Computed values

tetragonal AgAl2CuPtRhTi2 (space group I-4); DFT-HSE06; formation energy -0.70 eV/atom
MnSn2O2Cl2 (space group C2/m), sheet, 2 layers; rVV10 (remark: not the ground state); cleavage energy 0.40 J/m2
rhombohedral C7Cr3Ta4 (space group R3); DFT-HSE06; bulk modulus 293 GPa
orthorhombic Ni3RhSi2 (space group Pmc2_1), (010) facet, 6.9-Å-thick slab; r2SCAN+rVV10; work function 4.74 eV